First-principles data

aminated m-HfO2(001) (3.8 μ-NH2 nm⁻², 3.8 μ-OH nm⁻²), surface Hf atom (bonded to 5 O and N, and to F of the adsorbate; 1.2 Å below the adsorbate-free surface's top heavy atom) beside intact adsorbed MoF6, adsorbate coverage of 0.95 per nm²
functional: PBEsol ΔSCF on r²SCAN+rVV10 geometries
remark: its lab check passed, but had no case like this; the surface is metastable, as it has a lower form; at best metastable, as a reacted form is lower; less sure for a transition metal in a compound
E_B(Hf 4f7/2) − E_B(substrate Hf 4f7/2): -0.12 eV